Simulation summary

compound; space group; functional; remark; highest Γ-point phonon frequency [1/cm]
Y₂PtSi; P2₁/m; DFT-PBEsol; without LO-TO splitting; 266
Sc₆AsS₅; C2/m; DFT-PBEsol; without LO-TO splitting; 337
Y₃PtIn₃Sn₂; P6̄2m; MACE-MPA-0 (machine-learned potential); without LO-TO splitting; 155
SmCoGe; Pnma; MACE-MPA-0 (machine-learned potential); without LO-TO splitting; 225
La₂Ni₂Ga; C2/c; DFT-PBEsol; without LO-TO splitting; 184
Co₂PdNi₂; R3̄m; DFT-PBEsol; without LO-TO splitting; 288
Hf6Sn2Ge; P-62m; DFT-PBEsol; without LO-TO splitting; 273
YZrN₂; R3̄m; DFT-PBEsol; without LO-TO splitting; 546
MnCo5Zn2; I4/mmm; DFT-r2SCAN; without LO-TO splitting; 297
ZrAuIn; P63/mmc; DFT-PBEsol; without LO-TO splitting; 178
InGaNAs; R3m; DFT-PBEsol; without LO-TO splitting; 548
CuAl₈; I4/mmm; EAM (force field); without LO-TO splitting; 340